Compound; Symmetry; Case; Method; Result
molybdenum (Mo); Im-3m, cubic; ordered alloy with aluminum at a site fraction x = 1/16 on the molybdenum sublattice, neutral Mo15Al cell of symmetry Pm-3m, in tension along [100], other stresses relaxed; r²SCAN; "relative change in volume ΔV/V0 under 1% tensile strain 0.5 %; relative change in volume ΔV/V0 under 2.5% tensile strain 1.1 %; relative change in volume ΔV/V0 under 5% tensile strain 2.3 %; relative change in volume ΔV/V0 under 7.5% tensile strain 3.3 %; relative change in volume ΔV/V0 under 10% tensile strain 4.2 %; relative change in volume ΔV/V0 under 12.5% tensile strain 4.8 %"
molybdenum disulphide (MoS₂); P6₃/mmc, hexagonal; 2H polytype, in tension along [10-10], other stresses relaxed; r²SCAN+rVV10; "relative change in volume ΔV/V0 under 15% tensile strain 8.8 %; relative change in volume ΔV/V0 under 17.5% tensile strain 10.4 %; relative change in volume ΔV/V0 under 20% tensile strain 11.8 %; relative change in volume ΔV/V0 under 22.5% tensile strain 13.2 %; relative change in volume ΔV/V0 under 25% tensile strain 14.9 %; relative change in volume ΔV/V0 under 27.5% tensile strain 16.5 %"